{"compound": "GaB₂N₂P", "space_group": "I4̄m2, No. 119", "method": "LDA", "directionally averaged hole effective mass (harmonic mean) [mₑ]": 0.342}
{"compound": "Na₂MgHgF₆", "space_group": "R3, No. 146", "method": "PET-MAD-S 1.6 (machine-learned potential)", "Hill shear modulus [GPa]": 20.03, "VRH-averaged elastic modulus E [GPa]": 54.11, "C11 [GPa]": 96.76, "C12 [GPa]": 53.93, "C13 [GPa]": 45.45, "C33 [GPa]": 71.33}
{"compound": "TiMoSe4", "space_group": "P-6m2", "method": "GFN1-xTB (tight binding)", "remark": "doubtful: it relaxed to a cell whose proportions differ from the given one's by over 8%; without LO-TO splitting", "ω_max(Γ) [cm-1]": 276}
{"compound": "SrNiSi", "space_group": "P4/nmm, No. 129", "system": "+0.5% biaxial strain in the (001) plane", "method": "r2SCAN", "unit-cell edge length a [angstrom]": 4.004, "lattice parameter c [angstrom]": 8.855, "ρ [g/cm^3]": 4.081, "avg. NN distance r_NN [angstrom]": 2.593, "d_min(Sr–first shell) [angstrom]": 3.217, "distance from Sr to its farthest first-shell neighbor [angstrom]": 3.300}